Computed values

- WSSe (space group Pm), sheet, 4 layers: optB86b-vdW (remark: doubtful) ionisation energy 4.51 eV
- Ga3Al2AsSb4(100) surface (space group Imm2), 4.3-Å-thick slab: PBEsol ionisation energy 4.92 eV
- PbSe (space group Cmcm), sheet, 1 layer: LDA (remark: doubtful: the k-points may have missed a band edge, or a crossing of bands) ionisation energy 4.75 eV
- ordered AlP0.75As0.25(11-20) surface (space group R3m), 9.8-Å-thick slab: PBE+D3(BJ) ionisation energy 5.56 eV
- HfZrS2TeSe, ultrathin sheet: HSE06 ionisation energy 5.71 eV
- rubidium hexafluorostannate(10-10) surface (space group P-3m1), 21.4-Å-thick slab: PBEsol ionisation energy 7.42 eV
- monoclinic bismuth oxide(010) surface, 12.1-Å-thick slab: PBE+D4 ionisation energy 5.00 eV
- Na3In2CoO6 (space group C2/m), (010) surface, 9.4 Å film: r²SCAN ionisation energy 4.09 eV
- Bi3SbTe6, neutral Te vacancy (site 5 of 6) in a sheet, 20-atom cell: PBEsol (remark: doubtful) ionisation energy 4.76 eV
- indium monosulfide (space group P63/mmc), ultrathin sheet, 3 layers thick: LDA ionisation energy 6.16 eV
- HfZrTi2O8(100) surface (space group Imm2), 10.1-Å-thick slab: PBE ionisation energy 7.10 eV
- Hf3S4Se2, neutral S_{Se} defect (site 1 of 2) in a sheet, 27-atom supercell: PBEsol (remark: doubtful) ionisation energy 5.99 eV
- Al2CTe(11-20) surface (space group R3m), 5.4-Å-thick slab: LDA ionisation energy 4.37 eV
- Hg2Zn2Se2TeS(11-20) surface (space group R3m), 10.7-Å-thick slab: HSE06 ionisation energy 5.95 eV
- tellurium-I(0001) surface, 6.0-Å-thick slab: r2SCAN+rVV10 ionisation energy 5.80 eV; vs experimental value: Te (P3121): ionisation energy = 4.9 eV (photoemission threshold)
- cinnabar-type mercury selenide(10-10) surface (space group P3121), 13.5-Å-thick slab: r2SCAN+rVV10 ionisation energy 6.05 eV; vs experimental value: HgSe (F-43m): ionisation energy = 5.8 eV (photoelectric threshold)